Simulation summary

Rb2Na3Br5 (C2/m) was studied in mTASK, where its electron effective mass equals 0.42 electron masses. Within r2SCAN+D3(BJ)-ATM, C18H12N4 (P-1, #2) (at a pressure of 2 GPa) is found to have an electron effective mass of 0.78 electron masses. Within WC, Cd5Mg3S7Te (Cm) is found to have an electron effective mass of 0.17 electron masses. Within DFT-LDA, a sheet of PbI2 (isotropic in-plane strain of +1%) is found to have an electron effective mass of 0.23 electron masses. InAl4As4Sb (I-4m2, #119) (lattice fixed to that of GaAl4As4Sb) was studied in GGA-PBEsol, where its electron effective mass equals 0.13 electron masses. Within mBJ, α-CaF2 (+0.5% [111] uniaxial strain) is found to have an electron effective mass of 3.23 electron masses. Within GGA-PBEsol, MnCr2SnO6 (R3, #146) is found to have an electron effective mass of 1.66 electron masses. RbAuCl4 (P2_1/c, #14) was studied in GGA-PBEsol, where its electron effective mass equals 1.04 electron masses. Within GGA-PBEsol, NbSCl2 (C2, #5) is found to have an electron effective mass of 1.77 electron masses. Within N12, Sc2In3YN6 (P3m1, #156) is found to have an electron effective mass of 0.52 electron masses. Within HSE, Zr2SiGeO8 (I-4m2) (remark: doubtful: two programs disagree under PBEsol) is found to have an electron effective mass of 1.67 electron masses. Within HSE, K2AgAuS2 (C2/m, #12) is found to have an electron effective mass of 0.42 electron masses. C10H2I2O2S2 (P2_1/c, #14) (at a pressure of 3 GPa) was studied in MS-PBEl, where its electron effective mass equals 2.37 electron masses. AuTaBr6 (R-3, #148) (at a pressure of 4 GPa) was studied in mTASK, where its electron effective mass equals 0.80 electron masses. vacancy-ordered double perovskite Rb2PtCl6 (+1% equibiaxial strain in (001), other strain components zero) was studied in r²SCAN (remark: doubtful), where its electron effective mass equals 0.78 electron masses. NaSrHfNbO6 (F-43m, #216) was studied in mBJ, where its electron effective mass equals 0.68 electron masses.